Calculated properties

Compound & Symmetry & Functional & Result \\
\hline
K35PtF39 & P4/m & r²SCAN+rVV10 & atomic volume 19.2 Å3/atom \\
KRuF6 (potassium ruthenium fluoride) & R-3 & r²SCAN & transport spin polarization for the optimal current direction 0.0 %; largest altermagnetic band splitting 0.00 eV; mean altermagnetic spin-splitting energy ⟨ΔE⟩ 0.000 eV \\